Calculated properties

optPBE-vdW predicts that FeGe2F6 (P-1) (-3% biaxial strain in (001), no Poisson relaxation) has a largest spin moment on one atom of 3.642 μB. PBEsol gives MgCd4Zn3S8 (P3m1) (+1.6% uniaxial strain along [0001], other dimensions held) a hole mass (harmonic mean over directions) of 0.457 m_e, an energy relative to the unstrained cell of 1.738 meV/atom and a uniaxial stress, positive in tension of 1.808 GPa. PBEsol gives CsRbMgH4 (Cmcm) a density of 3.263 g/cm³, a mean distance to the nearest neighbour of 2.272 Å, a lattice constant a of 5.921 Å, a lattice constant b of 14.35 Å, a lattice constant c of 5.912 Å and a mean distance from the Mg site to its 6 nearest neighbours of 2.048 Å. PET-OMAD-S (machine-learned potential) predicts that CaGeTe2 (P4/mmm) has a volume of 29 Å³/atom.